Computed values

low-density amorphous structure of InGaZnO4 at 5.24 grams per cubic centimetre, Zn atom (bonded to 3 O; to 4 O without the defect; 2.47 Å from the defect) at an O vacancy holding one H (charge -1; as H on metal; the missing O was bonded to 2 Ga and 2 Zn; nearest metals Ga at 1.8 Å, Zn at 2.5 Å, Ga at 2.9 Å, In at 3.3 Å and Zn at 3.5 Å) by r²SCAN (remark: not checked against measurements; a learned potential made the glass; it may ionize in a larger cell; metals trap two of the electrons, and in HSE06 such forms are almost never as stable as charge +1; includes a lasting rearrangement of the glass; without the cell's charged background, about 0.2 eV higher per unit of positive charge; with the core hole its sign may differ) → ΔEB(Zn 1s, initial state) with respect to the pristine-film Zn average 0.84 eV, initial-state Zn 1s core-level shift (CLS) from the same atom's binding energy in the pristine structure 0.16 eV
dissociative attachment of a free electron to an isolated MoS molecule to form Mo⁻ and S by ωB97M-V//ωB97X-D3(BJ) (remark: not checked against measurements) → Eth (thermochemical, 0 K) 3.03 eV
gas-phase reaction [InHCl2]2 → 2 InHCl2 by ωB97M(2)//PBE0-D3(BJ) (remark: not checked against measurements) → enthalpy of dissociation at 298 K 130.0 kJ mol⁻¹
rock-salt magnesium oxide, B_Mg-H_i complex, charge 0, C3v symmetry, local vibrational mode: the highest of 4, mainly a stretch of B-H by RPBE at r²SCAN's lattice → harmonic frequency 3005 cm-1
gas-phase reaction GaMe2(acac) → GaMe(acac) + Me, acac: acetylacetonato by ωB97M(2)//PBE0-D3(BJ) (remark: not checked against measurements) → BDE_298 334.8 kJ mol⁻¹
otherwise hydrogen-terminated Si(001) 2x1 surface with non-rebonded SB-type steps, reaction SiHCl3(g) → SiHCl2* + Cl* (dissociative adsorption) at two neighbouring atoms of a step's edge (bare Si and bare Si), periodic surface cell, 4.73 nm² by RPBE//r²SCAN+rVV10 (remark: r2SCAN+rVV10 missed its lab check on barriers; a higher saddle may lie on the way; a spin crossing wasn't calculated) → activation barrier relative to the adsorbed state 0.76 eV, ΔETS with reactants at infinite separation as reference 1.08 eV, energy barrier of the reverse step 2.37 eV, Ea,overall (largest energy increase from any state to a later one) 1.08 eV
an extra Mo atom in amorphous HfSiO4, charge 0, mean over cells by r²SCAN+rVV10 on r²SCAN geometries (remark: not checked against measurements; a learned potential made the glass; charge or spin leaves the guest in some cells; an electronic state is unsure) → barrier for 10 Å migration out of its deepest site 2.09 eV
free pair of neutral antimony and thallium atoms, lowest-energy state found, classical scattering from the repulsive branch, Tl incident on Sb at rest, as a function of laboratory energy by scalar-relativistic r²SCAN (remark: not checked against measurements) → nuclear stopping cross-section Sn(E) at E = 268 eV 736 eV Å², nuclear stopping cross-section Sn(E) at E = 804 eV 1470 eV Å², nuclear stopping cross-section Sn(E) at E = 2679 eV 2870 eV Å², nuclear stopping cross-section Sn(E) at E = 8036 eV 4820 eV Å²
interstitial-type O defect near the interface of an orthorhombic HfO2(100) layer on non-crystalline SiO2, 6.2 Å inside a-SiO2 from interface 2, Si coordination number 2 (q = 0) and 2 (q = -2) by TASK (remark: one site in one model; shallow levels aren't counted; its depth differs with its charge) → preferred charge state with EF at the top of the valence band of orthorhombic HfO2 0.00 e, favoured charge state with the Fermi level at the conduction band edge of orthorhombic HfO2 -2 e
gold (space group Fm-3m), freestanding 3.06-nm-thick (110)-oriented thin film, 21-layer slab at 300 K, current in the [1-10] direction by RPBE on rescaled r²SCAN geometries (remark: not checked against measurements) → ballistic conductance normalised to width 35.1 G₀/nm, area-normalized ballistic conductance 0.872 ×10¹⁵ S/m², conductance per unit cross section relative to bulk in the ballistic limit 0.999, ratio of electrical conductivity to that of the bulk for a common constant relaxation time 0.951
O-site F dopant in amorphous InGaZnO (In/Ga/Zn = 4/2/3), parent site O, CN = 4: Zn (1.94 Å), In (2.12, 2.24, 2.28 Å) by HISS (remark: a learned potential made the glass; not checked against measurements; one site in one model) → Ec − ε(1+/1−) -0.13 eV
3-layer stack of H-MoTe2 in AbA BcB CbC stacking, sites labeled bottom to top, uppercase for anions and lowercase for cations by r²SCAN+rVV10 (remark: not checked against measurements) → energy of the valence band top at the Gamma point measured from the vacuum level above -5.021 eV, VBM weight on layer 1 from the bottom 14 %, VBM weight on layer 2 from the bottom 60 %, VBM weight on layer 3 from the bottom 26 %, CBM energy at 0.60 of the distance from Γ to K, referenced to the top-surface vacuum level -3.963 eV, projected weight of the lowest-energy conduction band state on layer 1 from the bottom 29 %